Simulation summary

orthorhombic Sc₅Y₃N₈ [Cmm2] was studied in LDA, where its formation energy equals -2.18 eV per atom.

Within revTPSS, PbLa2Cu2O6 [I4/mmm] (remark: doubtful: it includes the strain energy of another functional's geometry) is found to have a formation energy of -1.91 eV per atom.

Within PET-MAD-S 1.6 (machine-learned potential), monoclinic Zr₃TaSi₂Ge₂ [Pm] is found to have a formation energy of -0.75 eV per atom.

Within LDA, monoclinic Al₄GaInN₆ [Cm] (remark: doubtful: it includes the strain energy of another functional's geometry) is found to have a formation energy of -1.27 eV per atom.

tetragonal Au₂InN [P4/mmm] was studied in RPBE, where its formation energy equals 0.68 eV per atom.

orthorhombic AlGaY₂N₄ [Imma] (Imma atomic arrangement with 62% mixed pairs) was studied in PBEsol, where its formation energy equals -1.09 eV per atom.

Within PBEsol, tetragonal Ta₂SrBaO₆ [P4/mmm] (remark: doubtful: it includes the strain energy of another functional's geometry) is found to have a formation energy of -3.04 eV per atom.

monoclinic Ge₅Se₄Te [C2/m] was studied in r2SCAN, where its formation energy equals -0.10 eV per atom.

Within MACE-MPA-0+D3(BJ) (machine-learned potential), tetragonal Zr₂SiGeO₈ [I-4] is found to have a formation energy of -3.03 eV per atom.

Within PET-OMat-S (machine-learned potential), monoclinic Ni₂BaGeAs [C2/m] (C2/m atomic arrangement with 56% mixed pairs) is found to have a formation energy of -0.56 eV per atom.

Within LDA, monoclinic Bi₆Se₂Te₇ [C2/m] (remark: doubtful: it includes the strain energy of another functional's geometry) is found to have a formation energy of -0.21 eV per atom.

Within PBEsol, rhombohedral FeLa₂NaO₆ [R-3] is found to have a formation energy of -2.50 eV per atom.

Within PBEsol, rhombohedral Cu₃Co₂ [R-3m] is found to have a formation energy of 0.05 eV per atom.

tetragonal In₅P₃As₂ [I-4m2] was studied in PBEsol (remark: doubtful: it includes the strain energy of another functional's geometry), where its formation energy equals -0.19 eV per atom.

Within MACE-MPA-0 (machine-learned potential), monoclinic Ni₂Pt₃Cu₅ [P2/m] is found to have a formation energy of -0.06 eV per atom.

Within WC, orthorhombic AlInSc₂N₄ [Cmmm] is found to have a formation energy of -1.24 eV per atom.

monoclinic SiGe [Cm] was studied in MS2 (remark: doubtful: it includes the strain energy of another functional's geometry), where its formation energy equals 0.04 eV per atom.

Within MACE-MPA-0 (machine-learned potential), rhombohedral Zn₄CdS₄Se [R3m] is found to have a formation energy of -0.74 eV per atom.

Ba3SrNb2O9 [P-3m1] was studied in PBEsol, where its formation energy equals -3.03 eV per atom.

Within r2SCAN, trigonal VMoSeTe₃ [P3m1] (remark: doubtful: it includes the strain energy of another functional's geometry) is found to have a formation energy of -0.47 eV per atom.

monoclinic Ti₂Hf₂CN [Pm] was studied in MS2 (remark: doubtful: it includes the strain energy of another functional's geometry), where its formation energy equals -0.98 eV per atom.

SrMgSe2 [P4/mmm] was studied in r2SCAN, where its formation energy equals -1.74 eV per atom.

Within r2SCAN+D3(BJ), BiGaO3 [R-3c] (remark: doubtful: it includes the strain energy of another functional's geometry) is found to have a formation energy of -1.63 eV per atom.

Within PBEsol, rhombohedral AlGa₂InO₆ [R3] is found to have a formation energy of -2.14 eV per atom.